First-principles data

PET-MAD-S 1.6 (machine-learned potential) gives Cd<sub>5</sub>MgSSe<sub>5</sub> in P3m1, trigonal a ΔH<sub>f</sub> of -0.90 eV atom⁻¹.
DFT-LDA gives Rb<sub>2</sub>CaMgSb<sub>2</sub> in P-4m2, tetragonal a ΔH<sub>f</sub> of -0.74 eV atom⁻¹.
MACE-MPA-0 (machine-learned potential) gives HfV<sub>6</sub>P<sub>4</sub> in P-6m2, hexagonal a ΔH<sub>f</sub> of -0.90 eV atom⁻¹.
DFT-LDA predicts that Cd3NbAu4 in P4/mmm (remark: doubtful: it includes the strain energy of another functional's geometry) has a ΔH<sub>f</sub> of -0.18 eV atom⁻¹.